Calculated properties

| compound | space group | method | result |
|---|---|---|---|
| Hf-Co-Pt compound Hf₆Co₂Pt | No. 71 | r2SCAN meta-GGA | minimum hafnium–cobalt bond distance d_min 2.49 Å; minimum hafnium–platinum bond distance d_min 2.76 Å |
| Pd-Cu-Au compound Pd₃Cu₂Au₄ | No. 12 | r2SCAN meta-GGA | minimum palladium–gold bond distance d_min 2.74 Å; minimum copper–gold bond distance d_min 2.75 Å |
| CoHf₃S₆ (cobalt hafnium sulfide) | No. 148 | r2SCAN meta-GGA | minimum cobalt–sulfur bond distance d_min 2.48 Å; minimum hafnium–sulfur bond distance d_min 2.55 Å |
| BaCuAgGe₂ (barium copper silver germanide) | No. 119 | r2SCAN meta-GGA | Ge–Ge nearest-neighbor distance 2.60 Å; minimum silver–germanium bond distance d_min 2.62 Å; minimum copper–germanium bond distance d_min 2.62 Å; minimum barium–germanium bond distance d_min 3.46 Å |